DFT results

Task: estimate the transition-state theory on r2SCAN+rVV10 result for the reaction Ru(EtCp)2 → C14H17Ru* + H* (by C-H scission; Ru(EtCp)2 = bis(ethylcyclopentadienyl)ruthenium) at a full inhibitor layer of methanesulfonic acid (bound by MeSO3H → CH3SO3* + ½ H2; 5.7 per nm²), less one molecule per cell, on bare Ru(0001) (1.57 nm² cell, gas at 10 Pa) (remark: not checked against measurements; assumes that the H is carried off; with estimated vibrations).
Answer: log10 of the site-normalised net rate (s⁻¹) at 150 °C, parallel reactions not considered -6.3, log10 of the site-normalised net rate (s⁻¹) at 250 °C, parallel reactions not considered -5.4 and log10 of the site-normalised net rate (s⁻¹) at 350 °C, parallel reactions not considered -4.7

Q: What does transition-state theory on HSE06-D3(BJ)//r2SCAN+rVV10 give for the reaction Ru(cymene)(chd·H)* + H2 → RuH(cymene)(chd·H)* + H* (with that H on an atom that held the fragment) on methylated amorphous SiO2 (a model of SiOCH), with 2.8 Si-CH3 and 1.4 OH per nm², carrying the product of O-H* + Ru(cymene)(chd) → O-Ru(cymene)(chd·H)* (1.45 nm² periodic slab, gas held at 10 Pa) (remark: not checked against measurements; a by-product's leaving isn't counted; a lower path may exist; a product has no bond to the surface, and might desorb; one patch of a glass that a learned potential made; other bonds change too; the product can fall back, so it assumes a further step that takes 1 s; the slab may have a lower form; with estimated vibrations)?
A: The log10 of the site-normalised net rate (s⁻¹) at 150 °C, parallel reactions not considered is -8.8, the log10 of the site-normalised net rate (s⁻¹) at 250 °C, parallel reactions not considered is -6.4, the log10 of the site-normalised net rate (s⁻¹) at 350 °C, parallel reactions not considered is -5.1 and the log10 of the site-normalised net rate (s⁻¹) at 450 °C, parallel reactions not considered is -5.6.

Q: What does transition-state theory on ωB97M-V//r2SCAN+rVV10 give for the reaction NH2* + EtSH → SEt* + NH3 (EtSH = ethanethiol) on amorphous Si3N4 with surface densities of 4.3 NH2 and 4.3 NH per nm² (1.16 nm² periodic slab, gas held at 10 Pa) (remark: r2SCAN+rVV10 missed its lab check on sticking probabilities; its edge-sharing tetrahedra may be unusually reactive; one patch of a glass that a learned potential made; the slab has a lower form)?
A: The log10 of the site-normalised net rate (s⁻¹) at 150 °C, parallel reactions not considered is -7.9, the log10 of the site-normalised net rate (s⁻¹) at 250 °C, parallel reactions not considered is -6.5, the log10 of the site-normalised net rate (s⁻¹) at 350 °C, parallel reactions not considered is -5.5 and the log10 of the site-normalised net rate (s⁻¹) at 450 °C, parallel reactions not considered is -4.8.

Q: What does transition-state theory on rev-vdW-DF2//r2SCAN+rVV10 give for the reaction Ta(NMe2)5 → C10H29N5Ta* + H* (by C-H scission; Ta(NMe2)5 = pentakis(dimethylamido)tantalum) at a full inhibitor layer of acetic acid (bound by AcOH → C2H3O2* + ½ H2; 6.7 per nm²) on clean Cu(111) surface (1.48 nm² periodic slab, gas held at 10 Pa) (remark: not checked against measurements; a higher saddle may lie on the way; a product has no bond to the surface, and might desorb; assumes that the H is carried off; the inhibitors move aside, over an unknown barrier; with estimated vibrations)?
A: The log10 of the site-normalised net rate (s⁻¹) at 150 °C, parallel reactions not considered is -30.7, the log10 of the site-normalised net rate (s⁻¹) at 250 °C, parallel reactions not considered is -25.2 and the log10 of the site-normalised net rate (s⁻¹) at 350 °C, parallel reactions not considered is -21.4.

Q: What does transition-state theory on r2SCAN+rVV10 give for the reaction O-H* + Zr(NMe2)4 → O-Zr(NMe2)3* + HNMe2 (Zr(NMe2)4 = tetrakis(dimethylamido)zirconium) at a full inhibitor layer of (dimethylamino)trimethylsilane (bound by SiMe3(NMe2) + H* → SiC3H9* + C2H7N; 3.0 per nm²), less one molecule per cell, on hydroxylated monoclinic ZrO2(-111), with 4.5 bridging OH per nm² (1.33 nm² cell, gas at 10 Pa) (remark: not checked against measurements; a higher saddle may lie on the way; an unconfirmed saddle; with estimated vibrations)?
A: The log10 of the site-normalised net rate (s⁻¹) at 150 °C, parallel reactions not considered is 1.0, the log10 of the site-normalised net rate (s⁻¹) at 250 °C, parallel reactions not considered is -0.3 and the log10 of the site-normalised net rate (s⁻¹) at 350 °C, parallel reactions not considered is -1.3.

Q: What does transition-state theory on optB88-vdW//r2SCAN+rVV10 give for the reaction O-H* + MoO2Cl2 → O-MoO2Cl* + HCl at a full inhibitor layer of methanethiol (bound by MeSH + OH* → CH3S* + H2O; 4.5 per nm²) on amorphous Al2O3 film surface with an areal OH density of 7.2/nm² (1.11 nm² periodic slab, gas held at 10 Pa) (remark: not checked against measurements; one patch of a glass that a learned potential made; the slab has a lower form; with estimated vibrations)?
A: The log10 of the site-normalised net rate (s⁻¹) at 250 °C, parallel reactions not considered is -3.9, the log10 of the site-normalised net rate (s⁻¹) at 400 °C, parallel reactions not considered is -3.1 and the log10 of the site-normalised net rate (s⁻¹) at 550 °C, parallel reactions not considered is -2.5.

Task: estimate the transition-state theory on ωB97M-V//r2SCAN+rVV10 result for the reaction O-H* + HfCp(NMe2)3 → O-Hf(C5H5)(NMe2)2* + HNMe2 (HfCp(NMe2)3 = (cyclopentadienyl)tris(dimethylamido)hafnium) at a full inhibitor layer of butyl(dimethylamino)dimethylsilane (bound by SiMe2(nBu)(NMe2) + H* → SiC6H15* + C2H7N; 2.5 per nm²), less one molecule per cell, on amorphous HfO2 film surface with an areal OH density of 6.7/nm² (1.19 nm² periodic slab, gas held at 10 Pa) (remark: not checked against measurements; one patch of a glass that a learned potential made; with estimated vibrations).
Answer: log10 of the site-normalised net rate (s⁻¹) at 150 °C, parallel reactions not considered -3.7, log10 of the site-normalised net rate (s⁻¹) at 250 °C, parallel reactions not considered -4.1 and log10 of the site-normalised net rate (s⁻¹) at 350 °C, parallel reactions not considered -4.4